Simulation summary

Lu2Br5 (space group P21/m), +3% uniaxial strain along [010], other dimensions held / HISS (remark: doubtful: the average over energy may be far from the value at the Fermi level itself, and can even change the other way) / DOS near EF (about ±0.4 eV) 0.356 states/eV per atom
trigonal Cu7Co2 (space group P-31m, no. 162) / BLYP / DOS near EF (about ±0.2 eV) 0.531 states/eV per atom / electron spin polarization in an energy window around EF -35.60 % / largest single-site spin moment (m_max) 1.464 Bohr magnetons
cubic PbPdTi (space group F-43m, no. 216) / PBEsol / E_form -0.3 eV/atom
tetragonal Fe7Si (space group I4/mmm, no. 139) / LDA / B0 251 GPa